| Formula | Case | Method | Remark | Result |
|---|---|---|---|---|
| sinoite (Si$_2$N$_2$O) | F-vacancy pair (F$_{O}$–V$_{N}$), charge -1, spin 1/2, about C1 symmetry, nucleus: Si with 1 O at 1.63 Å and 3 N at 1.72 to 1.73 Å, 2.99 Å from the atom with the most spin | HSE06 | the isotropic part lacks core polarization | isotropic ²⁹Si hyperfine parameter A$_{iso}$ -33.0 MHz; axial component b of the ²⁹Si hyperfine tensor (A∥ = a + 2b) -1.99 MHz |
| gaseous WCpH2 | name: (cyclopentadienyl)dihydridotungsten | ωB97M-V//ωB97X-D3(BJ) | a ground state's spin is unsure | spin degeneracy of the electronic ground state 4 |
| single gas-phase pair of neutral Y and Cd atoms | lowest electronic state found, relative to the separate atoms | scalar-relativistic CCSD(T) | not checked against measurements | two-body interaction energy at 1.6 Å separation 21.32 eV; two-body interaction energy at 1.8 Å separation 10.86 eV; two-body interaction energy at 2 Å separation 5.653 eV; two-body interaction energy at 2.2 Å separation 2.963 eV; two-body interaction energy at 2.6 Å separation 0.571 eV; two-body interaction energy at 2.8 Å separation 0.134 eV |
| the aqueous cleavage of the Ga-O bond of GaF2(H2O)-OGa(OH)2(H2O) (a cluster model of Ga2O3) by H3PO4 | 3 further explicit waters, etchant at 1 mol/L, a path on which the metal first binds the new group | ωB97M-V/SMD//B3LYP-D4 | this method missed its lab check; the metal has fewer neighbors than in many solids, so may react far more easily than its film; the metal may hold too few waters; ωB97M-V's barriers on metals are below measured ones; forms with a further bridge, which can be much lower, were left out | maximum Gibbs energy rise from the reactants or any minimum to a later transition state at 25 °C 43.6 kJ mol⁻¹; log10 of the reaction rate per bond in 1/s from the Eyring equation at 25 °C with 1 M etchant 5.2 |
| 5-layer stack of WS2 in AbA CaC BcB CaC AcA stacking | sites lettered from the bottom, anions in capitals | HSE06 on r2SCAN+rVV10 geometries | not checked against measurements | CBM energy at the K point referenced to the top-surface vacuum level -3.853 eV; share of the CBM partial charge density in layer 1 from the bottom 0.00 %; share of the CBM partial charge density in layer 2 from the bottom 0.00 %; share of the CBM partial charge density in layer 3 from the bottom 100 %; share of the CBM partial charge density in layer 4 from the bottom 0.00 %; share of the CBM partial charge density in layer 5 from the bottom 0.00 % |
| amorphous InGaZnO4 with 6.9 OH per nm² | intact adsorbed Si(OEt)4, coverage 0.86 per nm² | r2SCAN on r2SCAN+rVV10 geometries | one small patch, and a learned potential made the glass; the surface is metastable, as it has a lower form; partly dissociated, with a bond stretched by over 18%; a bond of the surface opens | ΔE$_{vac}$ (adsorbate-covered minus adsorbate-free surface) -0.15 eV |
| the reaction SiIOC(CH3)(CHC(CH3)(O))* → SiOC(CH3)(CHC(CH3)(O))* + I* on Si-terminated NiSi2(111) | - | r2SCAN+rVV10//rev-vdW-DF2 | not checked against measurements | energy of reaction with all species adsorbed separately -0.01 eV |
| reaction [Hg(H$_2$O)$_6$]²⁺ + C$_3$H$_4$N$_2$ ⇌ [Hg(C$_3$H$_4$N$_2$)(H$_2$O)$_5$]²⁺ + H$_2$O in aqueous solution | ligand, in any protonation state: imidazole | PBE0-D3(BJ)/SMD//B3LYP-D4 with 12 explicit outer waters | the same calculation in ωB97M-V/SMD missed its lab check; the method's mean absolute error on like measurements is 2.2 log units | base-10 logarithm of the binding constant K at 25 °C 7.2 |